Calculated properties

compound	space group	case	functional	remark	result
alpha-beryllium monoxide	-	B at the Be position next to an O-site vacancy, charge +1, C3v symmetry, atom: the defect's B, with 3 O as neighbours	PBEsol at r2SCAN's lattice	-	Einstein wavenumber ν̃_E in the stiffest direction with the remaining atoms held fixed 745 cm-1
zincblende gallium(III) antimonide	F-43m	Si at the Sb position next to Te at the Sb position, charge 0, Cs symmetry, atom: the defect's Si, with 4 Ga as neighbours	r²SCAN	-	Einstein wavenumber ν̃_E in the stiffest direction with the remaining atoms held fixed 328 cm-1; ν̃_E (intermediate-stiffness axis, all other atoms fixed) 326 cm-1; single-atom vibrational frequency in the softest direction with all other atoms frozen 312 cm-1
4H-carborundum	-	Cl at the C position, 4H polytype, charge 0, Cs symmetry, atom: the defect's Cl, with 4 Si as neighbours	HSE06 at r2SCAN's lattice	-	Einstein wavenumber ν̃_E in the stiffest direction with the remaining atoms held fixed 300 cm-1
ordered Hf$_{0.5}$Zr$_{0.5}$O$_2$	Pc	C at the O position next to Si at the Hf position, polar orthorhombic phase, Hf and Zr in alternate (001) planes, charge -2, at a 4-fold site of O, C1 symmetry, atom: the defect's Si, with 3 O and 1 C as neighbours	r²SCAN	the structure may be metastable in r2SCAN	Einstein wavenumber ν̃_E in the stiffest direction with the remaining atoms held fixed 590 cm-1; ν̃_E (intermediate-stiffness axis, all other atoms fixed) 547 cm-1; single-atom vibrational frequency in the softest direction with all other atoms frozen 495 cm-1
α-germanium	-	B on a lattice site next to interstitial F, at the measured lattice, charge 0, Cs symmetry, atom: the defect's B, with 1 F and 3 Ge as neighbours	r²SCAN	-	Einstein wavenumber ν̃_E in the stiffest direction with the remaining atoms held fixed 603 cm-1; ν̃_E (intermediate-stiffness axis, all other atoms fixed) 557 cm-1; single-atom vibrational frequency in the softest direction with all other atoms frozen 553 cm-1
orthorhombic disilicon dinitride oxide	Cmc2$_1$	C at the N position next to P at the Si position, charge +1, C1 symmetry, atom: the defect's P, with 1 O, 2 N and 1 C as neighbours	r²SCAN	-	Einstein wavenumber ν̃_E in the stiffest direction with the remaining atoms held fixed 675 cm-1; ν̃_E (intermediate-stiffness axis, all other atoms fixed) 639 cm-1; single-atom vibrational frequency in the softest direction with all other atoms frozen 630 cm-1